Calculated properties

## amorphous InGaZnO4 of low density (4.75 g/cm³), O vacancy (charge +1; the missing O was bonded to 1 In, 1 Ga and 2 Zn; nearest metals Ga at 2.0 Å, In at 2.1 Å, Zn at 2.7 Å, Zn at 2.8 Å and In at 3.3 Å)
r2SCAN meta-GGA results
remark: not checked against measurements; a learned potential made the glass; this form is never the stable one in HSE06
rms width of the whole ESR spectrum from In, Ga and H hyperfine coupling: 375.8 mT
standard deviation of the complete electron paramagnetic resonance line shape from hyperfine coupling to all indium, gallium and hydrogen nuclei but the single largest contributor: 80.6 mT
normalized participation ratio of the spin density (~170-atom cell): 0.058